Calculated properties

Q: What does r2SCAN+U give for trigonal Cs2MoF6 (No. 164)?
A: The density is 4.61 g/cm³ and the energy above competing phases is -61 meV/atom.

Task: estimate the DFT (r2SCAN) result for tetragonal Ba3Y2O5F2 (No. 139).
Answer: net moment 0.00 μB/atom

Task: estimate the DFT (r2SCAN) result for orthorhombic NbNi (No. 63).
Answer: net moment 0.00 μB/atom

Q: What does the RPA on the spins' coupling (on r2SCAN+U's orbitals) give for YMoO3 (Pnma)?
A: The lead of parallel spins by the RPA is -95 meV per magnetic atom and the coupling across one anion by the RPA is -15.8 meV.